Simulation summary

La2W2O9 (space group P-1), (100) surface
functional: the study of adsorption in HSE06 (starting from r²SCAN's structures)
OH adsorption energy (HSE06): 2.46 eV

Mn5O8 (space group C2/m), (31-1) face
functional: the study of adsorption in HSE06 (starting from r²SCAN's structures)
OH adsorption energy (HSE06): 1.05 eV

La6MoO12 (space group R-3), (0001) face
functional: the study of adsorption in HSE06 (starting from r²SCAN's structures)
OH adsorption energy (HSE06): 1.27 eV